crystal; space group; theory; electronic density of states near the Fermi level (within about 0.4 eV) [states/eV per atom]
TiTaNb6; Amm2; r²SCAN; 1.373